ordered Hf0.5Zr0.5O2, 2D slab, in-plane uniaxial ε = +1%, ⊥ shortest lattice translation by PW91 => calculated bandgap 4.47 eV